Computed values

At the DFT-PBEsol level, PuBi (Fm-3m) shows an a-axis resistivity at 300 K of 39 μΩ·cm and an electrical resistivity along the c axis at 300 K of 230 μΩ·cm. In the lab, TaSi2 (P6422) shows a resistivity of 40.1 μΩ cm (CrSi2 type, single crystal, in the basal plane, 298 K) and a resistivity of 20.2 μΩ cm (single crystal, along c, 293 K). At the PBEsol+SOC level, C40 TaSi2 (P6422) shows an a-axis resistivity at 300 K of 41 μΩ·cm and an electrical resistivity along the c axis at 300 K of 24 μΩ·cm.